Task: estimate the DFT-r2SCAN result for a silver interstitial defect in zinc blende aluminum arsenide in No. 216.
Answer: net atomic charge of Ag from Bader analysis, defect charge state +1 -0.10 e and net atomic charge of Ag from Bader analysis, defect charge state 0 -0.41 e

Q: What does r²SCAN+rVV10 give for a top Ag atom (originally bonded to 4 Cl) carrying 2 PMe3 on AgCl(100) (1.81 nm² cell) (remark: a state is an ion pair, not a neutral adsorbed molecule; a state may be metastable; the whole slab distorted, so it may not be the real surface)?
A: The Bader atomic charge of Ag is 0.21 e, the total ligand charge by Bader partitioning is 0.63 e, the outward shift of the Ag atom is 2.83 Å and the CN of Ag to the surface (remaining bonds, excluding ligands) is 0.0.